With DFT-r2SCAN, we obtain for the (001) surface of AgIn4 (space group I4/m) (7.3 Å film) (remark: doubtful: the cell's symmetry or starting geometry may have kept it from a lower structure) an electron work function of 4.2 eV.